Calculated properties

Sr₂HgB₂O₆ (R3̄m) by mBJ (remark: doubtful) → harmonic mean of the directional hole effective masses 1.500 m0